Computed values

| formula | space group | case | theory | remark | result |
|---|---|---|---|---|---|
| zinc-blende GeSi | F-43m, No. 216 | Ag substituting for Ge (Ag_Ge) | DFT-HSE06 | - | upper limit of the stable charge-state range 1 e |
| 4H-SiC | - | Ru substituting for Si (Ru_Si), Wyckoff 2b site, 4-fold coordinated by C, mean neighbour distance 1.89 Å | r2SCAN with HSE06 band edges | a charge may not be stable | upper limit of the stable charge-state range 2 e |
| rhombohedral MoS2 | - | Y substituting for Mo (Y_Mo) | DD-RSH-CAM | this method missed its lab check | upper limit of the stable charge-state range 0.00 e |
| ZrO2 | P4_2/nmc, No. 137 | C substituting for O (C_O) | r2SCAN with HSE06 band edges | a further charge may be stable | upper limit of the stable charge-state range 6 e; lowest stable defect charge state -2 e |
| cubic CdS | F-43m, No. 216 | As substituting for S (As_S) | DFT-HSE06 | a charge may not be stable; a further charge may be stable; not checked against measurements | upper limit of the stable charge-state range 5 e |
| diamond-cubic Ge | - | substitutional Re (Re_Ge) | r2SCAN with HSE06 band edges | a further charge may be stable; this method missed its lab check | upper limit of the stable charge-state range 0.00 e; lowest stable defect charge state -1 e |